{"compound": "gold(111) on RbO(011)", "method": "r2SCAN+rVV10", "remark": "this method failed a lab check: work of separation", "work of separation per unit area [J/m²]": 0.632}
{"compound": "zirconium(10-11) on magnesium aluminate (110), fit 2", "method": "r2SCAN+rVV10", "remark": "this method failed a lab check: work of separation", "work of separation per unit area [J/m²]": 2.10}
{"compound": "Pm-3m Cu3Au(100) on R-3m NaHF2(01-12)", "method": "r2SCAN+rVV10", "remark": "this method failed a lab check: work of separation", "work of separation per unit area [J/m²]": 0.343}
{"compound": "AuSn4(001) on bismuth oxyselenide (112)", "method": "r2SCAN+rVV10", "remark": "this method failed a lab check: work of separation", "work of separation per unit area [J/m²]": 0.754}
{"compound": "nickel(II) sulfide (02-21) on barium telluride (100)", "method": "r2SCAN+rVV10", "remark": "this method failed a lab check: work of separation", "work of separation per unit area [J/m²]": 0.756}
{"compound": "C2/m TaSb2(001) on I4/mmm Pt2Si(101)", "method": "r2SCAN+rVV10", "work of separation per unit area [J/m²]": 3.01, "closest atomic contact across the interface [Å]": 2.58, "work function of TaSb2 minus that of Pt2Si [eV]": -1.28}
{"compound": "indium(110) on zirconium tritelluride (001), fit 2", "method": "r2SCAN+rVV10", "work of separation per unit area [J/m²]": 0.611, "closest atomic contact across the interface [Å]": 3.14, "work function of In minus that of ZrTe3 [eV]": -0.863}
{"compound": "V3B4(001) on rock-salt niobium nitride (100), fit 2", "method": "r2SCAN+rVV10", "work of separation per unit area [J/m²]": 6.24, "closest atomic contact across the interface [Å]": 2.01, "work function of V3B4 minus that of NbN [eV]": 0.547}
{"compound": "Pt2Ge3(100) on Ta2GaC(0001)", "method": "r2SCAN+rVV10", "work of separation per unit area [J/m²]": 4.16, "closest atomic contact across the interface [Å]": 2.57, "work function of Pt2Ge3 minus that of Ta2GaC [eV]": -0.450}
{"compound": "hafnium trisulfide (001) on bismuth metasilicate (100)", "method": "r2SCAN+rVV10", "work of separation per unit area [J/m²]": 0.277, "closest atomic contact across the interface [Å]": 2.98, "interfacial dipole [eV]": -0.204}
{"compound": "lanthanum monosulfide (100) on copper tungsten sulfide (001)", "method": "r2SCAN+rVV10", "remark": "this method failed a lab check: work of separation", "work of separation per unit area [J/m²]": 0.823}
{"compound": "Ti5Te4(110) on copper(110), fit 4", "method": "r2SCAN+rVV10", "work of separation per unit area [J/m²]": 1.53, "closest atomic contact across the interface [Å]": 2.42, "work function of Ti5Te4 minus that of Cu [eV]": -0.757}
{"compound": "cubic tantalum nitride (100) on copper zinc silicon sulfide (110)", "method": "r2SCAN+rVV10", "remark": "this method failed a lab check: work of separation", "work of separation per unit area [J/m²]": 0.964}
{"compound": "Fm-3m CaO(100) on R-3m Al4C3(0001)", "method": "r2SCAN+rVV10", "work of separation per unit area [J/m²]": 0.760, "closest atomic contact across the interface [Å]": 1.96, "interfacial dipole [eV]": -1.37}
{"compound": "I4/mcm Mo5Ge3(110) on Fm-3m Au(111)", "method": "r2SCAN+rVV10", "work of separation per unit area [J/m²]": 2.95, "closest atomic contact across the interface [Å]": 2.70, "work function of Mo5Ge3 minus that of Au [eV]": -0.762}
{"compound": "platinum silicide (100) on molybdenum mononitride (10-11), fit 2", "method": "r2SCAN+rVV10", "work of separation per unit area [J/m²]": 3.18, "closest atomic contact across the interface [Å]": 1.73, "work function of PtSi minus that of MoN [eV]": 1.22}
{"compound": "nickel ditelluride (0001) on thorium(111)", "method": "r2SCAN+rVV10", "work of separation per unit area [J/m²]": 1.94, "closest atomic contact across the interface [Å]": 3.01, "work function of NiTe2 minus that of Th [eV]": 1.13}
{"compound": "P63/mmc Ti2GaN(0001) on R-3 CaPdF6(01-12)", "method": "r2SCAN+rVV10", "remark": "this method failed a lab check: work of separation", "work of separation per unit area [J/m²]": 7.59}
{"compound": "tin(110) on dimolybdenum boride (101), fit 4", "method": "r2SCAN+rVV10", "work of separation per unit area [J/m²]": 2.97, "closest atomic contact across the interface [Å]": 2.32, "work function of Sn minus that of Mo2B [eV]": 0.453}
{"compound": "AlGaAs2(100) [zincblende (110)] on rhombohedral indium monoselenide (0001)", "method": "r2SCAN+rVV10", "work of separation per unit area [J/m²]": 0.195, "closest atomic contact across the interface [Å]": 3.47, "interfacial dipole [eV]": -0.000369}
{"compound": "platinum(110) on cubic gallium nitride (110)", "method": "r2SCAN+rVV10", "remark": "this method failed a lab check: work of separation", "work of separation per unit area [J/m²]": 2.42}
{"compound": "trinickel phosphide (110) on ruthenium(10-10)", "method": "r2SCAN+rVV10", "work of separation per unit area [J/m²]": 4.23, "closest atomic contact across the interface [Å]": 2.25, "work function of Ni3P minus that of Ru [eV]": 0.00404}
{"compound": "PaIr3(111) on gold(111)", "method": "r2SCAN+rVV10", "work of separation per unit area [J/m²]": 3.27, "closest atomic contact across the interface [Å]": 2.91, "work function of PaIr3 minus that of Au [eV]": -0.687}
{"compound": "sodium iodide (100) on barium zirconate (100)", "method": "r2SCAN+rVV10", "work of separation per unit area [J/m²]": 0.460, "closest atomic contact across the interface [Å]": 2.44, "interfacial dipole [eV]": 0.999}